{"formula": "Al₈CuAg₃", "sg": "C222, orthorhombic", "xc": "r2SCAN", "remark": "doubtful", "density of states within about 0.4 eV of the Fermi level [states/eV per atom]": 0.279}
{"formula": "B₃AlP₄", "sg": "P-4m2, tetragonal", "xc": "r2SCAN", "calculated band gap [eV]": 0.63}
{"formula": "HfTiSi2", "sg": "P21/m", "case": "-1.2% biaxial strain in the (001) plane", "xc": "PET-OMat-S (machine-learned potential)", "volume [Å³/atom]": 15.9}
{"formula": "Ni2PdSn", "sg": "F-43m", "xc": "MACE-MPA-0 (machine-learned potential)", "energy of formation [eV/atom]": -0.19}